Calculated properties

DFT (r2SCAN) gives tetragonal AlInScZr in P4mm a minimum Zr–Al interatomic distance of 2.98 Å, a minimum Sc–Al interatomic distance of 2.99 Å and an In–In nearest-neighbor distance of 3.07 Å.
DFT (r2SCAN) predicts that orthorhombic O4Pr2SiTe has a minimum Si–O interatomic distance of 1.63 Å, a minimum Pr–O interatomic distance of 2.49 Å and a minimum Pr–Te interatomic distance of 3.20 Å.
DFT (r2SCAN) predicts that trigonal Ga2MgPd2Sr in P-3m1 has a minimum Pd–Ga interatomic distance of 2.55 Å, a minimum Mg–Pd interatomic distance of 2.81 Å and a minimum Sr–Ga interatomic distance of 3.38 Å.
DFT (r2SCAN) gives tetragonal AgGa3Y in I4mm a minimum Ag–Ga interatomic distance of 2.48 Å and a minimum Y–Ga interatomic distance of 3.08 Å.
DFT (r2SCAN) predicts that tetragonal GeMn6V in P4/mmm has a Mn–Mn nearest-neighbor distance of 2.63 Å, a minimum V–Mn interatomic distance of 2.63 Å and a minimum Mn–Ge interatomic distance of 2.68 Å.
DFT (r2SCAN) predicts that Ca2CoGa3 in P63/mmc has a minimum Co–Ga interatomic distance of 2.60 Å and a minimum Ca–Ga interatomic distance of 3.07 Å.
r2SCAN+U predicts that triclinic LiO6PPu in P-1 has a minimum P–O interatomic distance of 1.52 Å, a minimum Pu–O interatomic distance of 1.74 Å and a minimum Li–O interatomic distance of 1.99 Å.
r2SCAN+U gives monoclinic NiO8P2Pb2 in P21/c a minimum P–O interatomic distance of 1.51 Å, a minimum Ni–O interatomic distance of 2.02 Å and a minimum Pb–O interatomic distance of 2.35 Å.
DFT (r2SCAN) predicts that orthorhombic Ca3P4 in Fdd2 has a P–P nearest-neighbor distance of 2.22 Å and a minimum Ca–P interatomic distance of 2.89 Å.
DFT (r2SCAN) gives Sr3Rh2Au2Ge4 in Immm a Ge–Ge nearest-neighbor distance of 2.46 Å, a minimum Rh–Ge interatomic distance of 2.47 Å, a minimum Au–Ge interatomic distance of 2.56 Å, a minimum Sr–Au interatomic distance of 3.31 Å and a minimum Sr–Ge interatomic distance of 3.31 Å.
DFT (r2SCAN) gives orthorhombic AuSrZn in Pnma a minimum Au–Zn interatomic distance of 2.69 Å and a minimum Sr–Zn interatomic distance of 3.22 Å.
DFT (r2SCAN) predicts that Pr5Co2B6 in R-3m has a B–B nearest-neighbor distance of 1.82 Å, a minimum Co–B interatomic distance of 2.11 Å, a minimum Pr–B interatomic distance of 2.77 Å and a minimum Pr–Co interatomic distance of 3.14 Å.
r2SCAN+rVV10 gives C18H20N2 in P21/c a minimum C–H interatomic distance of 1.08 Å, a minimum C–N interatomic distance of 1.28 Å and a C–C nearest-neighbor distance of 1.39 Å.
r2SCAN+U gives CoMn3O8 in R-3m a minimum Co–O interatomic distance of 1.88 Å and a minimum Mn–O interatomic distance of 1.91 Å.
DFT (r2SCAN) gives monoclinic BeF6Na4 in Cc a minimum Be–F interatomic distance of 1.52 Å and a minimum Na–F interatomic distance of 2.14 Å.
DFT (r2SCAN) gives Sr2HoReO6 in Fm-3m a minimum Re–O interatomic distance of 1.95 Å, a minimum Ho–O interatomic distance of 2.18 Å and a minimum Sr–O interatomic distance of 2.92 Å.
DFT (r2SCAN) predicts that orthorhombic Ba3Bi2In9 in Immm has an In–In nearest-neighbor distance of 2.89 Å, a minimum In–Bi interatomic distance of 3.15 Å and a minimum Ba–In interatomic distance of 3.64 Å.
DFT (r2SCAN) gives mullite-type Al8B4O18 a minimum B–O interatomic distance of 1.36 Å and a minimum Al–O interatomic distance of 1.72 Å.
DFT (r2SCAN) predicts that BaSr4Ni in C2/c has a minimum Sr–Ni interatomic distance of 2.96 Å and a minimum Ba–Sr interatomic distance of 4.33 Å.
r2SCAN+rVV10 predicts that tetragonal AuBi2La in P4/nmm has a minimum Au–Bi interatomic distance of 2.96 Å, a Bi–Bi nearest-neighbor distance of 3.30 Å and a minimum La–Au interatomic distance of 3.35 Å.
DFT (r2SCAN) gives Pd2InSi in Pmmn a minimum Pd–Si interatomic distance of 2.40 Å and a minimum Pd–In interatomic distance of 2.84 Å.
r2SCAN+rVV10 gives orthorhombic CsS2Ti in Ama2 a minimum Ti–S interatomic distance of 2.33 Å and a minimum Cs–S interatomic distance of 3.51 Å.
DFT (r2SCAN) predicts that orthorhombic Cr5FeIr6 in Immm has a minimum Fe–Ir interatomic distance of 2.62 Å and a minimum Cr–Ir interatomic distance of 2.64 Å.
r2SCAN+rVV10 predicts that monoclinic GdI6Rb3 in C2 has a minimum Gd–I interatomic distance of 3.07 Å and a minimum Rb–I interatomic distance of 3.58 Å.